First-principles data

Ni₃P [P6₃/mmc], on the lattice of Ni3As by GGA-PBEsol -> mean nearest-neighbor separation 2.466 Å, mean P-site bond distance (CN = 12) 2.496 Å
HfMgO₃ [R3m], on the lattice of MgTiO3 by GGA-PBE -> mean nearest-neighbor separation 1.938 Å, mean Hf-site bond distance (CN = 3) 1.919 Å
C, 2D form, +1.2% biaxial strain in its plane by GGA-PBE -> mean nearest-neighbor separation 1.441 Å, thickness t measured between outermost atomic centres 0.000 Å, shortest C–neighbor distance in the first coordination shell 1.441 Å, longest center-to-vertex distance in the C coordination polyhedron 1.441 Å
BaCuGaP2 [I-4m2], +2.25% shear strain between [100] and [001] by GGA-PBE -> mean nearest-neighbor separation 2.625 Å, shortest Ga–neighbor distance in the first coordination shell 2.430 Å, longest center-to-vertex distance in the Ga coordination polyhedron 2.492 Å